Simulation summary

Sr2F5 in C2/m, no. 12 / DD-r2SCANH with spin-orbit coupling / E_g^dir − E_g (DD-r2SCANH) 0.00 eV
Rb2PtAs2 in Cmcm, no. 63 / r2SCAN+rVV10 / shear modulus μ 12 GPa / modulus of elasticity 31 GPa
Ag4P2S7 in C2/c, no. 15 / r2SCAN+rVV10 / ΔH_f -0.25 eV atom⁻¹
Bi4InSe7 in P3m1, no. 156 / r2SCAN+rVV10 / bulk elastic modulus 33 GPa
SrIn2P2 in P63/mmc, (10-10) surface / r2SCAN+rVV10 / surface energy per unit area 0.84 J/m²
Sc3Cu2Ga in P4/mmm, no. 123, slab: large / RPBE / DFT-RPBE adsorption energy E_ads of Cl -2.33 eV / adsorption energy of OH calculated with the RPBE functional -1.97 eV / RPBE adsorption energy difference ΔE_Cl − ΔE_OH -0.36 eV
monoclinic Ag2Mo2O7 in P21/c, no. 14 / r2SCAN meta-GGA / density ρ 5.82 g/cm^3 / decomposition energy (negative if stable) -2 meV/atom / cohesion energy 4.95 eV atom⁻¹
TaBe in Cmcm, (041) surface / r2SCAN meta-GGA / surface energy per unit area 3.16 J/m²